DFT-PBE run on Hf2SiGe3N8 (Cm) (remark: doubtful: it includes the strain energy of another functional's geometry) finished: ΔE_mix vs. R3m HfGe₂N₄ and R3m HfSi₂N₄ = -0.512 meV/atom